Calculated properties

| Crystal | System | Theory | Remark | Result |
|---|---|---|---|---|
| V_O + 2 H near the a-HfO$_{2}$/a-InGaZn$_{4}$O$_{7}$ interface | 0.9 Å deep in a-InGaZn$_{4}$O$_{7}$, measured from interface 2 | HSE06 | one site in one model; a metastable level; the glass itself may hold the carrier; a nearby site is lower; a lower state of another sort isn't counted; this method missed its lab check | (+1/0) charge transition level above the a-InGaZn$_{4}$O$_{7}$ VBM 2.36 eV |
| an O vacancy with added N near the interface of amorphous Al2O3 on amorphous InGaZn4O7 | 0.2 Å into the amorphous InGaZn4O7 from interface 2 | r2SCAN | one site in one model; a metastable level in HSE06; the glass itself may hold the carrier; the same calculation in HSE06 missed its lab check | (0/-1) charge transition level above the a-InGaZn$_{4}$O$_{7}$ VBM 0.87 eV |